DFT results

Compound, Case, Functional, Remark, Result
α-quartz SiO2(0001) with 9.7 F per nm², "etch step (*O)2SiF2 + HF(g) + NH3(g) → (*O)SiF3 + *OH + NH3(g) (HF breaking the Si-O back bond, with NH3 as the proton's relay), 1.44 nm² cell", r²SCAN+rVV10, the saddle covers only a later part of the step, Si-F distance at the transition state (a bond that the reaction forms) 1.59 Å; N-H distance at the transition state (a bond that the reaction forms) 1.01 Å; O-H distance at the transition state (a bond that the reaction forms) 1.16 Å; F-H distance at the transition state (a bond that the reaction breaks) 3.57 Å; N-H distance at the transition state (a bond that the reaction breaks) 1.35 Å; Si-O distance at the transition state (a bond that the reaction breaks) 2.23 Å
Si(100)-(2×1):F with one F on each dimer atom, "etch step (*Ge)SiF3 + *Ge-F → *Ge + *Ge + SiF4(g) (SiF4 leaving, with a neighbour's F; once the site has reacted with 2 F2; Ge in place of three of the site's Si neighbours), 1.18 nm^2 surface supercell", r²SCAN+rVV10, -, Si-F distance at the transition state (a bond that the reaction forms) 1.68 Å; Ge-F distance at the transition state (a bond that the reaction breaks) 2.13 Å; Si-Ge distance at the transition state (a bond that the reaction breaks) 2.72 Å; lower bound on the transition state's imaginary frequency 68 cm-1
(2×1)-reconstructed Si0.5Ge0.5(100) surface with each dimer atom terminated by one fluorine atom, "etch step (*Si)2SiF2 + HF(g) → (*Si)SiF3 + *SiH (HF breaking the Si-Si back bond; once the site has reacted with 1 F2), reactant geometry at Si: r(Si–F) = 1.59, 1.59 Å and r(Si–Si) = 2.33, 2.34 Å, scissile bond 2.34 Å, A_cell = 1.22 nm²", r²SCAN+rVV10, one random arrangement of the alloy, Si-F distance at the transition state (a bond that the reaction forms) 1.79 Å; Si-H distance at the transition state (a bond that the reaction forms) 1.91 Å; F-H distance at the transition state (a bond that the reaction breaks) 1.09 Å; Si-Si distance at the transition state (a bond that the reaction breaks) 2.87 Å; lower bound on the transition state's imaginary frequency 645 cm-1
β-Si3N4(0001) with 6.0 F and 6.0 NH per nm², "etch step (*N)2SiF2 + HF(g) → (*N)SiF3 + *NH (HF breaking the Si-N back bond; once the site has reacted with 1 HF; the site also has a dative bond to *NH2), 1.50 nm² cell", r²SCAN+rVV10, -, Si-F distance at the transition state (a bond that the reaction forms) 2.40 Å; N-H distance at the transition state (a bond that the reaction forms) 1.24 Å; F-H distance at the transition state (a bond that the reaction breaks) 1.21 Å; Si-N distance at the transition state (a bond that the reaction breaks) 2.01 Å; lower bound on the transition state's imaginary frequency 596 cm-1